Simulation summary

DFT-PBEsol run on CuGdF6 (R-3m), on the lattice of LaCuF6 finished: total magnetic moment per atom = 1.12 μB per atom
rVV10 run on EuRuAs (P4/nmm) finished: total magnetic moment per atom = 2.44 μB per atom